| compound | space group | system | functional | remark | substitution energy [eV] |
|---|---|---|---|---|---|
| Ni2 Si2 Zr1 | I4/mmm | antimony substituting for silicon, 1 of 10 replaced | DFT (PBEsol) | - | 1.76 |
| CaCo6As4 | P-6m2 | Ir substituting for Co (11-fold site), 1 in 18 | rVV10 | doubtful: it includes the strain energy of another functional's geometry | 0.09 |
| Cd2 Mg2 Se1 Te3 | R3m | mercury substituting for cadmium (next to 4 Te), 1 of 8 replaced | MACE-MPA-0 (machine-learned potential) | - | 0.64 |
| WPt6Ag | P4/mmm | Mg substituting for Ag, 1 in 4 | MACE-MPA-0 (machine-learned potential) | - | -2.18 |
| Ga4 Ir1 La2 Pt3 | C222 | silicon substituting for gallium (site 3 of 3), 1 of 12 replaced | HSE06 hybrid DFT | - | -0.81 |
| 2H-YCuO2 | P63/mmc | Ag substituting for Cu, 1 in 8 | PET-OMat-S (machine-learned potential) | - | 0.53 |
| Rh4InSe8 | I-4m2 | S substituting for Se (4-fold site), 1 in 16 | PET-OMat-S (machine-learned potential) | - | -0.09 |
| Nb1 Ti9 Zn2 | P4/mmm | magnesium substituting for titanium (site 2 of 4), 1 of 18 replaced | r2SCAN meta-GGA | - | 0.58 |
| La3 Sc1 Y12 | P4/mmm | strontium substituting for lanthanum (site 2 of 2), 1 of 6 replaced | DFT (PBEsol) | - | 0.61 |
| BaGe7P12 | R-3 | Sn substituting for Ge (6-fold site), 1 in 14 | optB88-vdW | doubtful: it includes the strain energy of another functional's geometry | -0.19 |
| Fe3 Ge1 Sn2 | P6/mmm | arsenic substituting for germanium, 1 of 6 replaced | DFT (PBEsol) | not the ground state | 0.28 |
| LaCu10In | Pmmm | Pd substituting for Cu (site 3 of 5), 1 in 20 | DFT (PBEsol) | - | -0.67 |
| Hf1 Ni2 Si2 | I4/mmm | germanium substituting for silicon, 1 of 18 replaced | r2SCAN meta-GGA | - | 0.75 |
| Hg1 Mg1 Te2 | P3m1 | lithium substituting for magnesium, 1 of 9 replaced | MACE-MPA-0+D3(BJ) (machine-learned potential) | - | 0.19 |
| As1 Bi1 Se1 | Pnma | tin substituting for arsenic, 1 of 8 replaced | optB86b-vdW | doubtful: it includes the strain energy of another functional's geometry | 0.20 |
| B2 Cu2 S3 Se1 | C2 | phosphorus substituting for sulfur (site 2 of 2), 1 of 12 replaced | r²SCAN+rVV10 | - | 1.15 |
| Al2 Ni2 Sc1 | P4/nmm | lutetium substituting for scandium, 1 of 8 replaced | r²SCAN+SOC | doubtful: it includes the strain energy of another functional's geometry | -0.19 |
| brownmillerite-type Ca$_2$Al$_2$O$_5$ | - | palladium substituting for calcium, 1 of 8 replaced | DFT (PBEsol) | - | 7.35 |
| Cu1 K2 Nb1 S4 | Fddd | zinc substituting for copper, 1 of 4 replaced | r2SCAN meta-GGA | - | 0.91 |
| Na2CaSnBr6 | R3 | Li substituting for Na (site 2 of 2), 1 in 6 | HSE06 hybrid DFT | doubtful: it includes the strain energy of another functional's geometry | 0.19 |
| Ga1 In2 N4 Sc1 | R3m | cadmium substituting for indium (site 2 of 2), 1 of 8 replaced | PET-OMAD-S (machine-learned potential) | - | 1.26 |
| F1 H1 Mg1 O1 | Pnma | nitrogen substituting for oxygen, 1 of 8 replaced | DFT (PBEsol) | - | 5.43 |
| delta-TiN | - | lanthanum substituting for titanium, 1 of 27 replaced | r²SCAN+SOC | - | 4.59 |
| kesterite-type Cu$_2$ZnSnS$_4$ | - | bismuth substituting for copper (site 1 of 2), 1 of 10 replaced | HSE06 hybrid DFT | doubtful: it includes the strain energy of another functional's geometry | 4.15 |